| Compound | System | Functional | Lowest static frequency in the superlattice at 300 K by SCPH in a learned potential [cm⁻¹] | Static frequency of the softest mode that doubles the cell at 300 K by SCPH in a learned potential [cm⁻¹] | Anharmonicity σ, with zero-point motion, at 300 K by SCPH in a learned potential | Vibrational free energy at 300 K by SCPH in a learned potential [meV per atom] | Temperature from which it is stable by SCPH in a learned potential [K] | Anharmonicity σ, without zero-point motion, at 300 K by SCPH in a learned potential |
|---|---|---|---|---|---|---|---|---|
| L21 TbCu2In | temperature: 300 | PET-OMat, anharmonic (SCPH), on a structure that the potential relaxed and DFT didn't | 36 | 36 | 0.27 | -54.6 | 0.0 | 0.26 |